Computed values

[rev-vdW-DF2 with HSE06 band edges] normal spinel magnesium aluminate, B_i, μi = μi(pure element) for every species (remark: a lower state may be missing; an unsure finite-size correction; not checked against measurements): defect formation energy at mid-gap = 3.78 eV, defect charge state q (EF at midgap) = 3 e
[DFT-HSE06] tetragonal ordered Ge0.25Si0.75 (space group P-4m2), Li_Si, at the 2g position of the ordered alloy, a site surrounded by 2 Si and 2 Ge atoms at 2.38 Å on average, with chemical potentials set to their elemental values (remark: not checked against measurements): defect formation energy at mid-gap = 2.92 eV, defect charge state q (EF at midgap) = 0.00 e, defect formation energy of the +1 charge state for EF at the valence band edge = 2.82 eV, defect formation energy of the 0 charge state for EF at the valence band edge = 2.92 eV, defect formation energy of the -1 charge state for EF at the valence band edge = 3.52 eV, defect formation energy of the -2 charge state for EF at the valence band edge = 4.24 eV